First-principles data

compound, symmetry, system, method, remark, smallest-magnitude ¹¹B A-tensor principal component [MHz], intermediate-magnitude principal value of the ¹¹B hyperfine tensor [MHz], largest-magnitude principal value of the ¹¹B hyperfine tensor [MHz], part of the ¹¹B hyperfine constant a_iso due to core-electron spin polarization [MHz]
h-BN, P63/mmc, "vacancy of B next to interstitial H, at the measured lattice, charge -1, spin 1/2, about C2v symmetry, nucleus: B with 3 N at 1.44 to 1.45 Å, 3.78 Å from the atom with the most spin, mean of 2 alike", HSE06, in a test radical the isotropic part was over 25% off the all-electron value, 4.30, 4.47, 6.70, -0.28
α-quartz SiO2, P3221, "B on Si's site next to B on Si's site, charge -1, spin 1/2, about C1 symmetry, nucleus: B with 4 O at 1.42 to 1.61 Å, part of the defect, 1.61 Å from the atom with the most spin", HSE06, in a test radical the isotropic part was over 25% off the all-electron value, -7.62, -16.2, -17.5, 1.54
4H-SiC, -, "boron–carbon defect pair (B_C–C_i), 4H polytype, charge 0, spin 1/2, on the quasi-cubic site of C, about Cs symmetry, nucleus: B with 1 C at 1.39 Å and 2 Si at 1.87 to 1.90 Å, part of the defect, 1.39 Å from the atom with the most spin", HSE06, this charge is never the stable one; in a test radical the isotropic part was over 25% off the all-electron value, -5.82, -24.6, -31.4, -7.59